Calculated properties

Calculations on Mn migration by the interstitial mechanism in Mo2C (space group Pbcn) (axes a < c < b) with r2SCAN yield a net atomic charge of Mn from Bader analysis, lowest-energy state of 0.07 e, a magnetic moment of the manganese atom in the minimum-energy configuration of 1.83 Bohr magnetons, a relaxation volume in the lowest-energy state of 12.4 Å³, a nearest manganese-carbon separation in the lowest-energy state of 2.17 Å and a nearest manganese-molybdenum separation in the lowest-energy state of 2.33 Å.
Calculations on an O vacancy with added Cl near the interface of nitrided SiO2 on the polar faces of 4H-SiC (0.9 Å into the amorphous SiO2 from interface 1, the Si face, (0001), of 4H-SiC against nitrided SiO2) with HSE06 (remark: one site in one model; this method missed its lab check) yield a +1/0 trap level above the valence band edge of 4H-SiC of 2.70 eV and a 0/-1 trap level above the valence band edge of 4H-SiC of 3.12 eV.
Calculations on an In atom (bonded to 5 O; 3.18 Å from the defect) at two interstitial H from a split H2 (charge 0; as one H on metal and a hydroxyl; the metals nearest to either H are In at 1.7 Å, Zn at 2.5 Å, Ga at 2.6 Å, In at 2.6 Å and Ga at 3.0 Å) in amorphous In-Ga-Zn-O (In:Ga:Zn = 2:1:1) with HSE06 on r2SCAN geometries (remark: such values missed their lab check, which had only other elements; a learned potential made the glass; the structure isn't a minimum in HSE06) yield a quadrupole coupling constant C_Q of ¹¹⁵In of 306 MHz.
With r2SCAN on r2SCAN+rVV10 geometries, we obtain for one CO2 molecule in GeSe2 in the amorphous state (at one cell's lowest site, centred 2.96 Å from the nearest atom of the undisturbed glass, closest contact O to Se 3.05 Å) (remark: not checked against measurements; a learned potential made the glass) a binding energy of the dissolved species in the host (free gas as zero, negative if bound) of 0.03 eV.
Calculations on polar orthorhombic (Pca21) HfO2 with Ti on 6.25% of the cation sites ((001) film at +1% biaxial strain, one quasi-random Hf30Ti2O64 cell, lowest unconstrained path found for polarization reversal in 32 formula units) with LDA (remark: not checked against measurements; the path passes a structure below both polar states; the saddle is unconfirmed) yield a ferroelectric switching energy barrier of 26.8 meV per formula unit.
Calculations on Ti-site Ag (Ag_Ti) in rutile (TiO2) (charge -2, spin 1/2, about C2h symmetry, nucleus: O with 2 Ti at 1.81 to 1.85 Å and 1 Ag at 2.30 Å, 2.3 Å from the atom with the most spin, mean of 2 alike) with HSE06 yield a ¹⁷O isotropic hyperfine coupling constant of -2.41 MHz, a ¹⁷O dipolar hyperfine coupling T (A∥ = a_iso + 2T) of -3.46 MHz, a spin density integrated over the atom's Voronoi cell of 0.016 electrons and a p-orbital spin population in the atom's PAW sphere of 0.016 electrons.
With r2SCAN, we obtain for an O vacancy with added 2 H near the interface of Al2O3 on Ga-terminated GaAs(001) (0.1 Å into the amorphous Al2O3 from interface 1, the upper cation-terminated (001) face of GaAs against Al2O3) (remark: one site in one model; this method missed its lab check) a bond length O-H (q = +2) of 0.979 Å, an O-H stretch harmonic vibrational frequency in the +2 charge state of 3476 1/cm, an anharmonic O–H stretching frequency, charge state +2 of 3221 1/cm, a harmonic O–D stretching frequency, charge state +2 of 2531 1/cm and an anharmonic O-D stretching frequency, charge state +2 of 2397 1/cm.
With harmonic transition-state theory on RPBE//rev-vdW-DF2, we obtain for the reaction CoCp(CO)2* → Co(CO)2* + (Cp)* on Co/Si-terminated CoSi(100) precovered with 5.1 I per nm² (1.56 nm² cell) (remark: DFT didn't follow the whole path; may be too fast, as any rise to the separated fragments isn't counted) a common logarithm of the reaction probability per surface collision from the gas phase at 300 °C, layer blocking not included of -37.0.
With optB88-vdW//rev-vdW-DF2, we obtain for CH3N(CH3)CH2C(CH3)O adsorbed on θ-CuAl2(101) (Al/Cu-terminated) (remark: the same calculation in rev-vdW-DF2 missed its lab check) an adsorption energy ΔE_ads (exothermic negative) of -2.16 eV and a formation energy with CH4(g), H2O(g), NH3(g) and H2(g) as reference species of 3.18 eV.
Calculations on an O atom (bonded to 3 Ga at 1.84 to 1.86 Å) in gallium zinc oxide (amorphous, 2 Ga per 1 Zn) (defect-free, quenched sample 3) with r2SCAN (remark: such values missed their lab check; a learned potential made the glass) yield a C_Q(¹⁷O) of 5.63 MHz and an asymmetry parameter η of the electric field gradient tensor of 0.08.
Calculations on the etch step SF6(g) → F (on 2 Ta) + 4 F (each on 3 Ta) + SF (on 4 Ta) (SF6 breaking its S-F bond) on clean Ta(110) surface (1.23 nm² cell) with r2SCAN+rVV10 yield a q_TS(Ta) of the reacting atom (Bader) of 0.02 e, a q_TS(S) of the reacting atom (Bader) of 3.82 e and a q_TS(F) of the reacting atom (Bader) of -0.69 e.
Calculations on a substitutional Pt impurity (Pt_C) in cubic diamond (C) (charge 0, atom: C with 3 C at 1.43 to 1.53 Å and 1 Pt at 1.84 Å, 1.8 Å from the defect) with PBEsol ΔSCF on r2SCAN geometries (remark: such values missed their lab check; the ground state's spin is unsure; one k-point can split like atoms by about 0.3 eV) yield a ΔBE(C 1s) vs. defect-free bulk of -1.91 eV.